Calculated properties

When the reaction MoCl5 → MoCl4* + Cl* at a full inhibitor layer of aniline (bound by aniline → C6H6N* + H*; 2.7 per nm²) on clean NiSi(010) (Pnma setting, b the shortest axis) (1.13 nm² cell, gas at 10 Pa) is calculated with transition-state theory on rev-vdW-DF2//r2SCAN+rVV10 (remark: not checked against measurements; an unconfirmed saddle; the slab has a lower form; with estimated vibrations), the kB T² d ln k/dT for the reaction from the adsorbed state at 400 °C is 0.26 eV, the log10(k/s⁻¹) from the adsorbed state at 400 °C is 11.3, the common logarithm of the rate coefficient for the reverse process (per second) at 400 °C is 10.2 and the log10 of the one-way (forward) rate per site in s⁻¹ at 400 °C, with no reverse reaction is 4.1.
We ran transition-state theory on optB88-vdW//r2SCAN+rVV10 on the reaction [C4H9O3P]H* + Hf(NMe2)4 → [C4H9O3P]Hf(NMe2)3* + HNMe2 (Hf(NMe2)4 = tetrakis(dimethylamido)hafnium) at a full inhibitor layer of butylphosphonic acid (bound by BuPO3H2 → PC4H10O3* + ½ H2; 5.9 per nm²) on clean Mo(110) (1.54 nm² cell, gas at 10 Pa) (remark: not checked against measurements; from a constrained structure, not a true saddle; with estimated vibrations) and found that its kB T² d ln k/dT for the reaction from the adsorbed state at 250 °C is 5.38 eV, its log10(k/s⁻¹) from the adsorbed state at 250 °C is -42.7 and its log10 of the probability of reaction per gas-surface collision at 250 °C is -55.8.
We ran transition-state theory on r2SCAN+rVV10 on the reaction HfCp(NMe2)3 → C11H22HfN3* + H* (by C-H scission; HfCp(NMe2)3 = (cyclopentadienyl)tris(dimethylamido)hafnium) at a full inhibitor layer of butylamine (bound by BuNH2 → C4H10N* + ½ H2; 2.5 per nm²), less one molecule per cell, on bare Ru(0001) (1.57 nm² cell, gas at 10 Pa) (remark: not checked against measurements; an unconfirmed saddle; with estimated vibrations) and found that its kB T² d ln k/dT for the reaction from the adsorbed state at 250 °C is 0.71 eV, its log10(ν / s⁻¹) of the reaction out of the adsorbed state at 250 °C is 13.1, its log10(k/s⁻¹) from the adsorbed state at 250 °C is 6.3, its common logarithm of the rate coefficient for the reverse process (per second) at 250 °C is 6.1 and its log10 of the probability of reaction per gas-surface collision at 250 °C is 0.0.
When the reaction O-H* + SiH3Cl → O-SiH3* + HCl on amorphous Si₂N₂O surface terminated with 1.7 NH₂, 3.4 OH and 3.4 NH groups per nm² (1.18 nm² cell, gas at 10 Pa) is calculated with transition-state theory on ωB97M-V//r2SCAN+rVV10 (remark: r2SCAN+rVV10 missed its lab check on sticking probabilities; its edge-sharing tetrahedra may be unusually reactive; one patch of a glass that a learned potential made; the slab has a lower form; with estimated vibrations), the kB T² d ln k/dT for the reaction from the adsorbed state at 250 °C is 0.69 eV, the log10(k/s⁻¹) from the adsorbed state at 250 °C is 5.2, the common logarithm of the rate coefficient for the reverse process (per second) at 250 °C is 6.8 and the log10 of the probability of reaction per gas-surface collision at 250 °C is -6.9.
We ran transition-state theory on r2SCAN+rVV10 on the reaction O-H* + MoCl5 → O-MoCl4* + HCl at a full inhibitor layer of acetylacetone (enol) (bound by Hacac + OH* → C5H7O2* + H2O; 3.1 per nm²), less one molecule per cell, on amorphous Ta₂O₅ with 4.7×10¹⁴ OH/cm² (1.27 nm² cell, gas at 10 Pa) (remark: not checked against measurements; one patch of a glass that a learned potential made; the slab has a lower form; with estimated vibrations) and found that its kB T² d ln k/dT for the reaction from the adsorbed state at 400 °C is 0.67 eV, its log10(ν / s⁻¹) of the reaction out of the adsorbed state at 400 °C is 13.2, its log10(k/s⁻¹) from the adsorbed state at 400 °C is 8.2, its common logarithm of the rate coefficient for the reverse process (per second) at 400 °C is 6.6 and its log10 of the probability of reaction per gas-surface collision at 400 °C is 0.0.
We ran transition-state theory on ωB97M-V//r2SCAN+rVV10 on the reaction GeH4 → GeH3* + H* (opening one of the surface's Si-O bonds) on dried amorphous SiO₂ surface exposing strained Si sites (free OH density 1.4 nm⁻²) (1.45 nm² cell, gas at 10 Pa) (remark: r2SCAN+rVV10 missed its lab check on sticking probabilities; one patch of a glass that a learned potential made; the slab has a lower form) and found that its kB T² d ln k/dT for the reaction from the adsorbed state at 250 °C is 0.68 eV, its log10(k/s⁻¹) from the adsorbed state at 250 °C is 4.5, its common logarithm of the rate coefficient for the reverse process (per second) at 250 °C is -0.5 and its log10 of the one-way (forward) rate per site in s⁻¹ at 250 °C, with no reverse reaction is -2.9.
When the reaction O-H* + MoO2Cl2 → O-MoO2Cl* + HCl at a full inhibitor layer of (diethylamino)trimethylsilane (bound by SiMe3(NEt2) + H* → SiC3H9* + C4H11N; 2.7 per nm²) on amorphous Al₂O₃ with 7.2×10¹⁴ OH/cm² (1.11 nm² cell, gas at 10 Pa) is calculated with transition-state theory on optB88-vdW//r2SCAN+rVV10 (remark: not checked against measurements; one patch of a glass that a learned potential made; the slab has a lower form; with estimated vibrations), the kB T² d ln k/dT for the reaction from the adsorbed state at 400 °C is 0.74 eV, the log10(k/s⁻¹) from the adsorbed state at 400 °C is 7.7, the common logarithm of the rate coefficient for the reverse process (per second) at 400 °C is 8.6 and the log10 of the probability of reaction per gas-surface collision at 400 °C is -5.9.
When the reaction O-H* + MoOF4 → O-MoOF3* + HF on OH-covered Cu₂O(100) (5.6 bridging OH per nm²), a model for native Cu oxide (1.43 nm² cell, gas at 10 Pa) is calculated with transition-state theory on r2SCAN+rVV10 (remark: this method missed its lab check on sticking probabilities; a lower path may exist; an electron probably moves on adsorption), the kB T² d ln k/dT for the reaction from the adsorbed state at 250 °C is 0.60 eV, the log10(ν / s⁻¹) of the reaction out of the adsorbed state at 250 °C is 13.0 and the log10(k/s⁻¹) from the adsorbed state at 250 °C is 7.2.
When the reaction CoCp2 → C10H9Co* + H* (by C-H scission; CoCp2 = bis(cyclopentadienyl)cobalt) at a full inhibitor layer of acetylacetone (enol) (bound by Hacac → C5H7O2* + ½ H2; 2.7 per nm²), less one molecule per cell, on bare Co(0001) (1.47 nm² cell, gas at 10 Pa) is calculated with transition-state theory on r2SCAN+rVV10 (remark: not checked against measurements; its electronic state is in doubt; with estimated vibrations), the kB T² d ln k/dT for the reaction from the adsorbed state at 250 °C is 0.56 eV, the log10(ν / s⁻¹) of the reaction out of the adsorbed state at 250 °C is 13.1, the log10(k/s⁻¹) from the adsorbed state at 250 °C is 7.7, the common logarithm of the rate coefficient for the reverse process (per second) at 250 °C is 3.9 and the log10 of the probability of reaction per gas-surface collision at 250 °C is -0.7.
When the reaction O-H* + HfCp(NMe2)3 → O-Hf(C5H5)(NMe2)2* + HNMe2 (HfCp(NMe2)3 = (cyclopentadienyl)tris(dimethylamido)hafnium) at a full inhibitor layer of aniline (bound by aniline + OH* → C6H6N* + H2O; 4.2 per nm²), less one molecule per cell, on amorphous HfO₂ with 6.7×10¹⁴ OH/cm² (1.19 nm² cell, gas at 10 Pa) is calculated with transition-state theory on rev-vdW-DF2//r2SCAN+rVV10 (remark: not checked against measurements; a surface atom is drawn up, over an unknown barrier; an unconfirmed saddle; one patch of a glass that a learned potential made; with estimated vibrations), the kB T² d ln k/dT for the reaction from the adsorbed state at 250 °C is 1.48 eV, the log10(k/s⁻¹) from the adsorbed state at 250 °C is -4.0, the common logarithm of the rate coefficient for the reverse process (per second) at 250 °C is 12.7 and the log10 of the probability of reaction per gas-surface collision at 250 °C is -17.2.
We ran transition-state theory on r2SCAN+rVV10 on the reaction RuCp2 → C10H9Ru* + H* (by C-H scission, on the surface's metal atoms; RuCp2 = bis(cyclopentadienyl)ruthenium) at a full inhibitor layer of aniline (bound by aniline → C6H6N* + ½ H2; 4.5 per nm²) on clean TiN(100) (1.78 nm² cell, gas at 10 Pa) (remark: not checked against measurements; from a constrained structure, not a true saddle; its electronic state is in doubt; with estimated vibrations) and found that its kB T² d ln k/dT for the reaction from the adsorbed state at 250 °C is 3.69 eV, its log10(ν / s⁻¹) of the reaction out of the adsorbed state at 250 °C is 12.8 and its log10(k/s⁻¹) from the adsorbed state at 250 °C is -22.8.
We ran transition-state theory on rev-vdW-DF2//r2SCAN+rVV10 on the reaction Mo(CO)6 → Mo(CO)5* + CO at a full inhibitor layer of trichloro(propyl)silane (bound by Si(nPr)Cl3 + H* → SiC3H7Cl2* + HCl; 2.6 per nm²) on amorphous Si3N4 with 4.3 NH2 and 4.3 NH per nm² (1.16 nm² cell, gas at 10 Pa) (remark: not checked against measurements; its edge-sharing tetrahedra may be unusually reactive; one patch of a glass that a learned potential made; the slab has a lower form; with estimated vibrations) and found that its kB T² d ln k/dT for the reaction from the adsorbed state at 250 °C is 2.51 eV, its log10(k/s⁻¹) from the adsorbed state at 250 °C is -12.0, its common logarithm of the rate coefficient for the reverse process (per second) at 250 °C is 4.9 and its log10 of the probability of reaction per gas-surface collision at 250 °C is -24.4.
We ran transition-state theory on HSE06-D3(BJ)//r2SCAN+rVV10 on the reaction O-H* + Ru(tmm)(CO)3 → O-Ru(CO)3(tmm·H)* (Ru(tmm)(CO)3 = tricarbonyl(trimethylenemethane)ruthenium) at a full inhibitor layer of ethanol (bound by EtOH + OH* → C2H5O* + H2O; 4.1 per nm²), less one molecule per cell, on amorphous TiO₂ with 4.1×10¹⁴ OH/cm² (1.46 nm² cell, gas at 10 Pa) (remark: not checked against measurements; one patch of a glass that a learned potential made; with estimated vibrations) and found that its kB T² d ln k/dT for the reaction from the adsorbed state at 250 °C is 1.49 eV, its log10(k/s⁻¹) from the adsorbed state at 250 °C is -1.8, its common logarithm of the rate coefficient for the reverse process (per second) at 250 °C is 2.0 and its log10 of the one-way (forward) rate per site in s⁻¹ at 250 °C, with no reverse reaction is -9.1.
We ran transition-state theory on rev-vdW-DF2//r2SCAN+rVV10 on the reaction Mo(cht)(CO)3 → C10H7MoO3* + H* (by C-H scission; Mo(cht)(CO)3 = tricarbonyl(cycloheptatriene)molybdenum) on bare TiSi₂(001) in the C54 phase (1.57 nm² cell, gas at 10 Pa) (remark: this method missed its lab check on sticking probabilities; a lower path may exist; a lower, reacted state exists; includes a rearrangement of the surface; other bonds change too; the adsorbed molecule has a nearly broken bond; the slab has a lower form) and found that its kB T² d ln k/dT for the reaction from the adsorbed state at 250 °C is 0.93 eV and its log10(k/s⁻¹) from the adsorbed state at 250 °C is 1.7.
We ran transition-state theory on optB88-vdW//r2SCAN+rVV10 on the reaction HfCl4 → HfCl4* (between the inhibitors) at a full inhibitor layer of (dimethylamino)trimethylsilane (bound by SiMe3(NMe2) → SiC5H14N* + ½ H2; 2.0 per nm²) on clean W(110) (1.48 nm² cell, gas at 10 Pa) (remark: not checked against measurements; from a constrained structure, not a true saddle; the inhibitors move aside, over an unknown barrier; the top may be a constrained point on the way into the layer; with estimated vibrations) and found that its kB T² d ln k/dT for the reaction from the adsorbed state at 250 °C is 0.52 eV, its log10(k/s⁻¹) from the adsorbed state at 250 °C is 7.1, its common logarithm of the rate coefficient for the reverse process (per second) at 250 °C is -1.1 and its log10 of the probability of reaction per gas-surface collision at 250 °C is -5.5.
We ran transition-state theory on r2SCAN+rVV10 on the reaction HfCl4 → HfCl3* + Cl* on hydroxylated hexagonal La₂O₃(0001) slab with a surface OH concentration of 10.0 nm⁻² (1.20 nm² cell, gas at 10 Pa) (remark: this method missed its lab check on sticking probabilities; includes a rearrangement of the surface; other bonds change too; the slab has a lower form; the surface has many forms, and lower ones may exist) and found that its kB T² d ln k/dT for the reaction from the adsorbed state at 250 °C is 0.71 eV, its log10(ν / s⁻¹) of the reaction out of the adsorbed state at 250 °C is 12.9, its log10(k/s⁻¹) from the adsorbed state at 250 °C is 6.0 and its log10 of the one-way (forward) rate per site in s⁻¹ at 250 °C, with no reverse reaction is 4.1.
We ran transition-state theory on r2SCAN+rVV10 on the reaction Ge-H* + SiH2Cl2 → Ge-Cl* + SiH3Cl on H-terminated Si₀.₅Ge₀.₅(100)-(2×1) (one H per dimer atom) (1.22 nm² cell, gas at 10 Pa) (remark: this method missed its lab check on sticking probabilities; one random arrangement of the alloy) and found that its kB T² d ln k/dT for the reaction from the adsorbed state at 250 °C is 1.36 eV, its log10(ν / s⁻¹) of the reaction out of the adsorbed state at 250 °C is 12.3, its log10(k/s⁻¹) from the adsorbed state at 250 °C is -0.8, its common logarithm of the rate coefficient for the reverse process (per second) at 250 °C is 1.0 and its log10 of the probability of reaction per gas-surface collision at 250 °C is -14.6.